When CaCo<sub>2</sub>Ge<sub>2</sub> in I4/mmm is calculated with HISS, the density of states N(E) averaged over approximately E<sub>F</sub> ± 0.2 eV is 0.203 states/eV per atom.